amorphous InGaO_x (In/Ga = 1/5), Ga atom (bonded to 4 O; 3.94 Å from the defect) at an O vacancy holding one H (charge +1; as H on metal; the missing O was bonded to 1 In and 3 Ga; nearest metals Ga at 2.0 Å, In at 2.3 Å, Ga at 2.4 Å, Ga at 2.9 Å and In at 3.6 Å) by HSE06 on r2SCAN geometries (remark: such values missed their lab check; a learned potential made the glass) => ⁷¹Ga QCC (C_Q) 25.4 MHz
amorphous In-Ga-Zn-O (In:Ga:Zn = 1:4:1), Ga atom (with a share of the trapped electrons; neighbours O at 1.84, 1.86 and 1.92 Å; nearest metal In at 2.59 Å; 2.91 Å from the defect) at an O vacancy holding one H (charge -1; as H on metal; the missing O was bonded to 3 Ga; nearest metals Ga at 1.8 Å, Ga at 2.0 Å, Ga at 2.3 Å, In at 2.8 Å and Ga at 2.9 Å) by LAK on r2SCAN geometries (remark: such values missed their lab check; a learned potential made the glass; metals trap two of the electrons, and in HSE06 such forms are almost never as stable as charge +1; includes a lasting rearrangement of the glass) => ⁷¹Ga QCC (C_Q) -12.8 MHz, asymmetry parameter η of the electric field gradient tensor 0.58
amorphous In-Ga-Zn-O (In:Ga:Zn = 1:1:4), Ga atom (bonded to 4 O; 3.27 Å from the defect) at an O vacancy holding two H (charge +2; as one H on metal and a hydroxyl; the missing O was bonded to 1 Ga and 2 Zn; nearest metals Ga at 1.8 Å, Zn at 1.9 Å, Zn at 2.9 Å, Ga at 3.3 Å and Zn at 3.4 Å) by r²SCAN (remark: such values missed their lab check; a learned potential made the glass) => ⁷¹Ga QCC (C_Q) -8.5 MHz, asymmetry parameter η of the electric field gradient tensor 0.72
low-density amorphous InGaZnO₄ (5.53 g/cm³), Ga atom (bonded to 4 O at 1.83 to 1.87 Å), melt-quench model no. 1, without defects by HSE06 on r2SCAN geometries (remark: such values missed their lab check; a learned potential made the glass) => ⁷¹Ga QCC (C_Q) -13.0 MHz